crystal & space group & system & theory & remark & result \\
\hline
Sn4Ge2S3Te3 & P3m1 & - & PET-OMat-S (machine-learned potential) & without LO-TO splitting & highest phonon wavenumber at q = 0 (without LO–TO splitting) 218 cm^-1 \\
MoV2Te6 & C2/m & -0.75% [100] uniaxial strain & r²SCAN+D3(BJ) & - & volume 25.0 A^3/atom \\
Pd4Sr2As3 & I-4m2 & - & HSE06 & - & density of states within about 0.2 eV of the Fermi energy 0.251 states/eV per atom \\
Al2TeSe & P63mc & - & mTASK & - & calculated bandgap energy 2.38 eV \\
Al2Pd5U & I4/mmm & - & r²SCAN & - & density of states within about 0.2 eV of the Fermi energy 0.708 states/eV per atom; degree of spin polarisation around EF 69.25 %; largest on-site spin moment 2.412 μ_B \\
Mg3Tm & Pm-3m & keeping the TmIn3 lattice & r²SCAN & - & density of states within about 0.2 eV of the Fermi energy 2.612 states/eV per atom; average electron speed at the Fermi level 1.725 10⁵ m/s; degree of spin polarisation around EF -73.73 %; largest on-site spin moment 1.532 μ_B \\
Zr2MoGe2 & P4/mbm & - & r²SCAN & - & E_form -0.75 eV per atom \\
Ge3Sc2Se3Te3 & R3m & - & rev-vdW-DF2 & - & volume 26.3 A^3/atom \\
AlPd3SnNi & P-6m2 & - & HSE12s & - & calculated bandgap energy 0.00 eV \\
SrGa2P2 & P63/mmc & - & HSE06 & - & calculated bandgap energy 0.64 eV \\
Fe4PtPd & F-43m & spins parallel & PBEsol & - & total magnetic moment per atom 1.67 μ_B/atom \\
CaSbO3 & R-3 & on the lattice of CaBiO3 & PBEsol+D3(BJ) & - & calculated bandgap energy 1.44 eV \\